Simulation summary

Pd in dilute solid solution in L12 Cu3Al was studied in DFT (r2SCAN) (remark: it replaces Cu; with a chemical potential of -0.06 eV for the replaced atom), where its solution energy relative to the elemental solute equals -0.80 eV. Within DFT (r2SCAN), the Al7BN8 (001) surface [Cm] (terminated by N over Al2N, from the bulk band edges) is found to have a VBM depth below vacuum of 5.8 eV. Within DFT (r2SCAN), the Zr3N (010) surface [Cmme] (terminated by 2 Zr over Zr2N) is found to have a workfunction of 3.6 eV. Within hybrid DFT (HSE06), the β-BaCu2S2 (001) surface (terminated by a half-occupied layer of Ba over S, from the bulk band edges) (remark: The ionisation energy lies outside the usual range, so it may be wrong) is found to have an electron affinity of 0.0 eV. H in an interstitial position in MgAgAs-type ScAuSn (in the growth regime where the defect forms most readily) was studied in r2SCAN with HSE06 band edges, where its defect formation energy with E_F halfway between the VBM and CBM equals 1.72 eV. C14H14MnN10 [P-1] was studied in hybrid DFT (HSE06), where its calculated monolayer bandgap E_g equals 1.90 eV. Within r2SCAN+U, the (01-12) surface of CoPtO2 [R-3m] (ending in O over CoPt) is found to have an azimuthally averaged tensile surface stress of 1.6 N/m. Within r2SCAN+rVV10, Ge/Sb site exchange in GeSb2Te4 (GST124) [R3m] (charge: 0) is found to have an antisite pair formation energy (nearby sites) of -0.11 eV. The H–vacancy complex (H_i–V_F) in fluorite calcium fluoride was studied in hybrid DFT (HSE06) (remark: shallow levels aren't counted), where its highest stable q equals 2 e. The F–F complex (F_i–F_i) in alpha-quartz silica was studied in hybrid DFT (HSE06) (remark: the host may rearrange around F_i–F_i(0)), where its (0/2-) level relative to the valence band maximum equals 3.36 eV and its (0/2-) level's depth below the conduction band minimum equals 4.43 eV. Within DFT (r2SCAN), ordered Sr0.75Ca0.25FeO3 [Amm2] is found to have a net magnetization of 0.81 T and a DOS spin polarization at E_F of 5 %. the MgAg2Ga (111) surface [Fm-3m] (terminated by Mg over Ag and, on the other side, terminated by Ag over Ga) was studied in DFT (r2SCAN), where its mean specific surface energy equals 0.99 J m-2 and its mean surface stress (f_xx + f_yy)/2 (tension positive) equals 0.9 N/m.